First-principles data

We ran r²SCAN on CuAlCr₄S₈ (space group F4̄3m) (at 600 K) and found that its ω at 50% κph accumulation (100 nm grains) is 70 cm^-1 and its ω at 90% κph accumulation (100 nm grains) is 190 cm^-1.
We ran r2SCAN+rVV10 on Cd3Te2S (space group P3m1) (at 300 K) and found that its κ_lat is 3.1 W m⁻¹ K⁻¹, its kL (no isotope scattering) is 3.1 W m⁻¹ K⁻¹, its phonon thermal conductivity for a grain size of 100 nm is 1.7 W m⁻¹ K⁻¹, its phonon thermal diffusivity is 2.4 mm²/s, its isochoric heat capacity per unit volume is 1.28 MJ/(m³ K) and its anharmonic phonon line width in % of frequency (heat-capacity-weighted average) is 3.0.